B2GP-PLYP-D3(BJ)//ωB97X-D3(BJ) gives the gas-phase dissociative electron attachment e⁻ + AlMe2(OPh) → AlMe2⁻ + OPh (remark: not checked against measurements; spin-contaminated) a 0 K thermochemical limit for the reaction of 3.75 eV.

B2GP-PLYP-D3(BJ)//ωB97X-D3(BJ) predicts that the gas-phase dissociative electron attachment e⁻ + NMe2Pr → nPr⁻ + NMe2 (parent molecule: N,N-dimethylpropylamine) (remark: not checked against measurements) has a 0 K thermochemical limit for the reaction of 3.34 eV.

B2GP-PLYP-D3(BJ)//ωB97X-D3(BJ) gives the gas-phase dissociative electron attachment e⁻ + CCl2I → CClI + Cl⁻ (remark: not checked against measurements) a 0 K thermochemical limit for the reaction of -0.48 eV.

CCSD(T)//ωB97X-D3(BJ) predicts that the gas-phase dissociative ionization e⁻ + CMe4 → tBu + CH3⁺ + 2 e⁻ (parent molecule: neopentane) has a 0 K thermochemical limit for the reaction of 13.51 eV.

r2SCAN-D4//ωB97X-D3(BJ) gives the gas-phase dissociative ionization e⁻ + TiCl(NMe2) → Ti(NMe2) + Cl⁺ + 2 e⁻ (remark: not checked against measurements; a ground state's spin is unsure) a 0 K thermochemical limit for the reaction of 18.20 eV.

CCSD(T)//ωB97X-D3(BJ) predicts that the gas-phase electron–CHFClBr collision process yielding the CHClBr⁺ fragment ion, a neutral F atom and 2 free electrons has a 0 K thermochemical limit for the reaction of 12.76 eV.

CCSD(T)//ωB97X-D3(BJ) predicts that the gas-phase ion-pair formation e⁻ + BH2(PH3) → BH(PH3)⁺ + H⁻ + e⁻ (remark: not checked against measurements) has a 0 K thermochemical limit for the reaction of 10.46 eV.

r2SCAN-D4//ωB97X-D3(BJ) predicts that the gas-phase dissociative ionization e⁻ + BMe2(StBu) → BMe(StBu)⁺ + CH3 + 2 e⁻ (remark: not checked against measurements) has a 0 K thermochemical limit for the reaction of 9.89 eV.

r2SCAN-D4//ωB97X-D3(BJ) predicts that the gas-phase dissociative ionization e⁻ + SiH(NH2)3 → Si(NH2)3 + H⁺ + 2 e⁻ (remark: not checked against measurements) has a 0 K thermochemical limit for the reaction of 17.43 eV.

CCSD(T)//ωB97X-D3(BJ) gives electron-induced dipolar dissociation (DD) of an isolated Mo(PF$_3$) molecule into Mo⁺ and [PF$_3$]⁻ (remark: not checked against measurements; a ground state's spin is unsure) a 0 K thermochemical limit for the reaction of 7.60 eV.

r2SCAN-D4//ωB97X-D3(BJ) gives the gas-phase dissociative electron attachment e⁻ + AgCl(PMe3) → AgCl⁻ + PMe3 (remark: not checked against measurements) a 0 K thermochemical limit for the reaction of 0.40 eV.

r2SCAN-D4//ωB97X-D3(BJ) gives the appearance of Cl⁺ from gaseous C$_2$F$_3$Cl under electron impact (co-products: C$_2$F$_3$ + 2 e⁻) (parent molecule: chlorotrifluoroethylene) a 0 K thermochemical limit for the reaction of 17.08 eV.

CCSD(T)//ωB97X-D3(BJ) predicts that the gas-phase ion-pair formation e⁻ + SnMeI2 → SnI2⁻ + CH3⁺ + e⁻ (remark: not checked against measurements) has a 0 K thermochemical limit for the reaction of 8.97 eV.

ωB97M-V//ωB97X-D3(BJ) predicts that the gas-phase dissociative ionization e⁻ + BCl(NEtMe) → BCl + NEtMe⁺ (rearranged) + 2 e⁻ (remark: not checked against measurements) has a 0 K thermochemical limit for the reaction of 8.71 eV.

B2GP-PLYP-D3(BJ)//ωB97X-D3(BJ) gives the gas-phase dissociative electron attachment e⁻ + SiFCl2I → SiFClI⁻ + Cl (remark: not checked against measurements) a 0 K thermochemical limit for the reaction of 1.68 eV.

B2GP-PLYP-D3(BJ)//ωB97X-D3(BJ) predicts that the gas-phase dissociative ionization e⁻ + MoO2HCl → Mo(O)HCl + O⁺ + 2 e⁻ (remark: not checked against measurements) has a 0 K thermochemical limit for the reaction of 20.24 eV.